DFT results

According to GLLB-SC, HfTi2SiO8 (Pm) (+3% uniaxial strain along [010]) has a calculated band gap of 3.82 eV.

According to rVV10, Mo3CrS4Se4 (P3m1) (+0.8% uniaxial strain along [11-20]) has a volume of 19.6 Å³/atom.